First-principles data

| Formula | Space group | Functional | Energy of formation [eV/atom] |
|---|---|---|---|
| PtHfS4 (platinum hafnium sulfide) | P-3m1, No. 164 | r²SCAN+rVV10 | -1.1 |
| Sc3TiNb4N (scandium titanium niobium nitride) | P4/mmm, No. 123 | r2SCAN | -0.4 |
| In2Ge2O7 | Fd-3m, No. 227 | HSE06 | -1.7 |
| FeCoAlSi (iron cobalt aluminum silicide) | F-43m, No. 216 | PBEsol | -0.6 |
| Zr3BeB3N | R3m, No. 160 | r2SCAN | -1.1 |
| WMoSe3S | P3m1, No. 156 | rev-vdW-DF2 | -0.7 |
| TiNbTe4 (titanium niobium telluride) | P2/c, No. 13 | r²SCAN+rVV10 | -0.7 |
| Hf2ZrGeO8 | I-42m, No. 121 | HSEsol | -3.2 |